Computed values

Q: What does MACE-MPA-0 (machine-learned potential) give for the (110) surface of zincblende magnesium selenide (10.5 Å film)?
A: The γ_surf is 0.46 J/m^2.

Task: estimate the rev-vdW-DF2 result for MoReS4 (Cm) (remark: doubtful: it includes the strain energy of another functional's geometry).
Answer: ΔH_f -0.73 eV per atom

Task: estimate the DFT-PBEsol result for a neutral V-on-Al antisite in AlVN2H (P-6m2) (under +2% of biaxial strain in the (0001) plane (on the ordered crystal's own axes), 35-atom cell).
Answer: mean outward displacement of first-shell atoms from the defect site -0.037 Å and greatest distance moved by any host atom 0.293 Å

Q: What does LAK give for V3MoO8 (Immm)?
A: The density of states within about 0.4 eV of the Fermi energy is 0.332 states/eV per atom, the spin polarization ratio near the Fermi energy is 94.64 % and the largest local spin magnetic moment μ_spin is 1.414 μB.

Task: estimate the DFT-PBE result for the neutral vacancy (VC) in cubic diamond (carbon) (32-atom cell).
Answer: mean outward displacement of first-shell atoms from the defect site 0.119 Å and greatest distance moved by any host atom 0.119 Å

Task: estimate the DFT-PBEsol result for the (010) surface of InSc2N3 (Immm) (9.1 Å film).
Answer: VBM depth below vacuum 4.12 eV

Q: What does PBE+D3 give for the (112̄0) surface of trigonal SrCeO₃ (strontium cerate) (P3m1) (3.9 Å film)?
A: The VBM depth below vacuum is 4.44 eV.

Q: What does DFT-PBE give for N substituting for O (next to 2 Ta) in Ba2HfTaO6 (P4/mmm) (8.33% N)?
A: The density of states within about 0.4 eV of the Fermi energy is 0.133 states/eV per atom.

Task: estimate the DFT-PBE result for the neutral lead vacancy (VPb) in rock-salt lead sulfide (32-atom cell, Pb-rich) (remark: doubtful).
Answer: formation enthalpy 2.47 eV

Task: estimate the DFT-PBE result for MgZnSi2N4 (P21).
Answer: N–neighbour distance averaged over the 2 closest atoms 1.760 Å

Q: What does DFT (LDA) give for a sheet of ZrTi3N4Cl4 (Cmm2) (2 layers) (remark: doubtful)?
A: The VBM depth below vacuum is 6.77 eV.

Q: What does PBE+D2 give for inverse Heusler Mn2CoAl (F-43m) (remark: doubtful)?
A: The theoretical bandgap energy is 0.00 eV.

Q: What does DFT-r2SCAN give for the (010) surface of orthorhombic NbZrHfN₃ (Imm2) (4.5 Å film) (remark: doubtful)?
A: The density of states within about 0.2 eV of the Fermi energy is 0.416 states/eV per atom.

Q: What does WC give for alpha-MoSi2 (I4/mmm) (remark: doubtful: it includes the strain energy of another functional's geometry)?
A: The ΔH_f is -0.55 eV per atom.
Measurements on it find a formation enthalpy of -131.4 kJ/mol, or -0.454 eV/atom (298 K).

Q: What does HSE06@PBE give for the (010) surface of α-SnS (Pnma) (6.0 Å film)?
A: The VBM depth below vacuum is 5.52 eV.
Experimentally, SnS (Pnma) has an ionisation energy of 4.71 eV (single crystal, 300 K, XPS).

Q: What does DFT-PBE give for a neutral O interstitial in In3GaAl2N6 (Cm) (36-atom cell, from the pure elements)?
A: The formation enthalpy is 0.14 eV.